First-principles data

| crystal | symmetry | theory | average volume per atom [Å³/atom] |
|---|---|---|---|
| PdNi5B2 | Immm | DFT (PBEsol) | 10.0 |